compound; space group; system; method; result
orthorhombic YInPb2O7; Imma; -; PET-OMat-S (machine-learned potential); atomic volume 14 Å³/atom
monoclinic C4H4O2; P21; -; HSE06+D3; calculated bandgap energy 5.0 eV
trigonal AgSnSb; P3m1; -; LAK; calculated bandgap energy 0.0 eV
MoPt2; Immm; -2% biaxial strain in the (010) plane; DFT (LDA); "density of states within about 0.2 eV of the Fermi energy 0.611 states/eV per atom; mean Fermi velocity ⟨vF⟩ 5.472 10⁵ m/s"
LiGaSe2; I-42d; -; r²SCAN-L; CBM effective mass 0.29 m0
rhombohedral Pb4SnS5; R-3m; +4.5% shear strain between [11-20] and [1-100]; PET-OMAD-S (machine-learned potential); "strain-induced change in total energy 4.713 meV per atom; shearing stress 1.328 GPa"
tetragonal HfTiNbSn; P4mm; -1.6% biaxial strain in the (001) plane; DFT (PBEsol); atomic volume 19 Å³/atom
tetragonal WNi5Al4; P4/mmm; -; PET-OMat-S (machine-learned potential); atomic volume 12 Å³/atom